DFT results

CoMn<sub>14</sub>V (space group P4/mmm, #123); MACE-MPA-0 (machine-learned potential); formation energy: 0.00 eV/atom
Mg<sub>4</sub>Pb<sub>3</sub>SnSr<sub>4</sub> (space group Pm, #6); LDA (remark: doubtful: it includes the strain energy of another functional's geometry); formation energy: -0.60 eV/atom
AsCsNa<sub>2</sub> (space group R-3m, #166); PBEsol+D3; formation energy: -0.36 eV/atom
BaFLiSe (space group P4/nmm, #129); PET-MAD-S 1.6 (machine-learned potential); formation energy: -2.76 eV/atom
HgCu5 (space group P-62m); PBEsol+D3(BJ) (remark: doubtful: it includes the strain energy of another functional's geometry); formation energy: 0.08 eV/atom
Be<sub>4</sub>Se<sub>5</sub>Zn (space group I-4m2, #119); PET-OMat-S+D3(BJ) (machine-learned potential); formation energy: -0.74 eV/atom
Cl<sub>3</sub>H<sub>4</sub>NSn (space group R3, #146); r2SCAN+rVV10; formation energy: -0.84 eV/atom
PtS<sub>8</sub>W<sub>2</sub>Zr (space group P3m1, #156); r2SCAN+rVV10; formation energy: -0.85 eV/atom